DFT results

We ran PBEsol ΔSCF on r²SCAN+rVV10 geometries on a C atom (in C9H16HfN2; bonded to H, 2 C and Hf; one of 5 alike) of the adsorbed product of the step O-Hf(C5H5)(NMe2)2* + O → O-Hf(C5H5)(NMe2)(NMeCH2)* + OH (earlier: HfCp(NMe2)3 binds at O-H and loses NMe2 as HNMe2) on hydroxyl-covered monoclinic HfO2(-111) with OH densities of 2.3 nm⁻² (terminal) and 2.3 nm⁻² (bridging) (adsorption density 0.76 nm⁻²) (remark: not checked against measurements; the product may have lower forms) and found that its core-level C 1s binding-energy shift (relative to C bonded to H, 2 C and Hf in gaseous HfCp(NMe2)3) is -0.34 eV.
We ran HSE06 ΔSCF on r²SCAN+rVV10 geometries on a C atom (in a molecule with no bond to the surface; bonded to H and 2 N; C-N 1.32 to 1.35 Å) of intact adsorbed 1,2,4-triazole on Si(100)-(2×1), with one OH and one H on each dimer, and every OH on the same side of the row (coverage 0.85 per nm²) (remark: not checked against measurements; the surface is metastable, as it has a lower form) and found that its core-level C 1s binding-energy shift (relative to C bonded to H and 2 N in gaseous triazole, 1.32 and 1.36 Å from its heavy neighbours) is -1.09 eV.